At the RPBE level, an isolated Ag atom adsorbed at the B-type ledge of Cu(111) (triangular microfacet geometry) shows an E(step foot) − E(terrace) of -0.362 eV.

At the r2SCAN+rVV10 level, a single Ru adatom at a close-packed step of Mo(110) (remark: the slab's magnetism may be an artefact) shows an E(step foot) − E(terrace) of -0.272 eV.

At the RPBE level, Ir/Ir(111), single adatom at a B-type step with alternating Ir and Ni edge atoms (remark: the adatom is metastable, as it's lower once it enters or rearranges the surface; the added element's arrangement is assumed) shows an E(step foot) − E(terrace) of -0.789 eV.

According to RPBE, an isolated Mo atom adsorbed at the B-type ledge of Pt(111) (triangular microfacet geometry) (remark: the adatom is metastable, as it's lower once it enters or rearranges the surface) has an E(step foot) − E(terrace) of -0.877 eV.

According to RPBE, a single Rh adatom at a B step (with a triangular microfacet), with Mg in every second site of its edge, of Rh(111) (remark: the adatom is metastable, as it's lower once it enters or rearranges the surface; the added element's arrangement is assumed) has an E(step foot) − E(terrace) of -0.702 eV.

At the DFT (PBEsol) level, a single Al adatom at an A-type step on Al(111) with Ge in every other edge site (remark: the adatom is metastable, as it's lower once it enters or rearranges the surface; the added element's arrangement is assumed) shows an E(step foot) − E(terrace) of -0.582 eV.

According to r2SCAN+rVV10, a single Cu adatom at an A step (with a square microfacet) of fcc Co(111) has an E(step foot) − E(terrace) of -0.556 eV.

According to r2SCAN+rVV10, a single Pd adatom at a close-packed step of W(110) (remark: the slab's magnetism may be an artefact) has an E(step foot) − E(terrace) of -0.262 eV.

According to r2SCAN+rVV10, a single Ru adatom at a B step (with a triangular microfacet), with Co in every third site of its edge, of Ru(0001) (remark: the program warned about an electronic state; functionals disagree on its spin; the added element's arrangement is assumed) has an E(step foot) − E(terrace) of -0.569 eV.

At the DFT (PBEsol) level, a lone Ag adatom at a B-type step edge on the Ag(111) surface shows an E(step foot) − E(terrace) of -0.548 eV.